Compound	Symmetry	Case	observed	Functional	Remark	Result
In4AlP2Sb3	Cm	-	-	PET-OMat-S (machine-learned potential)	-	E_form -0.15 eV/atom
Pt2S2SeTe	P3m1	Sb substituting for Te (site 2 of 2), 1 in 6	-	r2SCAN+D3(BJ)	-	unit cell dimension a 3.714 angstrom; lattice parameter c 20.78 angstrom; mean dopant-site bond length (CN = 3) 2.603 angstrom; ΔV_atom/V_atom -0.722 %
stibnite (Sb2S3)	-	substitutional silicon impurity at the antimony site (3-fold site), 1 in 16	undoped Sb2S3 (Pnma): band gap = 1.62 eV	rVV10	doubtful	calculated largest Eg near the Fermi energy 0.452 eV
CsRbMg2Bi2	P4mm	neutral Bi vacancy (site 1 of 2), 24-atom cell	-	PBEsol+D3(BJ)	doubtful	net spin magnetisation per cell 0.000 μB; maximum site-projected spin moment 0.000 μB
OsBaF6	R-3	(11-20) surface plane, 11.2 Å film	-	DFT (r2SCAN)	-	total magnetic moment per atom 0.25 μB per atom
In3PAsSb	Pm	Te substituting for As (site 1 of 2), 1 in 4	-	DFT (r2SCAN)	doubtful	ΔE_sub 0.45 eV
GeBi4STe6	P-3m1	substitutional chlorine impurity at the tellurium site (site 3 of 3), 1 in 18	-	optPBE-vdW	doubtful: it includes the strain energy of another functional's geometry	ΔE_sub -0.59 eV
MgHgTe2	C2/c	-	-	r2SCAN+SOC	-	calculated largest Eg near the Fermi energy 1.788 eV; calculated energy separation between the highest filled and lowest empty states 1.788 eV
BiAlNi2Ti2	I-42d	-	-	MACE-MPA-0 (machine-learned potential)	-	E_form -0.35 eV/atom
GaNi2Ca2C	Immm	(100) surface plane, 4.0 Å film	-	r2SCAN+rVV10	-	work function φ 3.46 eV
HgGeSb2	I-42d	(110) surface plane, 9.0 Å film	-	DFT (r2SCAN)	-	valence band maximum below the vacuum level 4.61 eV
Au7PdCu	P312	-	-	hybrid DFT (HSE06)	doubtful: it includes the strain energy of another functional's geometry	mixing energy relative to Pd2Au7 and Cu2Au7 in the P-31m structure -7.397 meV atom⁻¹